Computed values

Ce4ZrO10 (R-3m) by r2SCAN => average Ce Bader charge 2.40 e, average Zr Bader charge 2.71 e, average O Bader charge -1.23 e
As4 Na2 Ra1 (#15) by r2SCAN+rVV10 => average Na Bader charge 0.83 e, average Ra Bader charge 1.36 e, average As Bader charge -0.76 e
B1 Br1 C3 Cs1 F9 (#198) by r2SCAN => average Cs Bader charge 0.94 e, average B Bader charge 1.95 e, average C Bader charge 1.28 e, average Br Bader charge -0.58 e, average F Bader charge -0.68 e
YCu3Zn2 (P6/mmm) by r2SCAN => average Y Bader charge 1.70 e, average Cu Bader charge -0.44 e, average Zn Bader charge -0.19 e
H1 Na2 P1 (#63) by r2SCAN => average Na Bader charge 0.82 e, average P Bader charge -1.01 e, average H Bader charge -0.63 e
CsBa2Ta3O10 (P4/mmm) by r2SCAN => average Cs Bader charge 0.90 e, average Ba Bader charge 1.59 e, average Ta Bader charge 2.95 e, average O Bader charge -1.29 e
Bi3SbSe3 (P21/m) by r2SCAN+rVV10 => average Bi Bader charge 0.88 e, average Sb Bader charge -0.45 e, average Se Bader charge -0.73 e
In3 S5 Tl1 (#12) by r2SCAN => average Tl Bader charge 0.67 e, average In Bader charge 1.43 e, average S Bader charge -0.99 e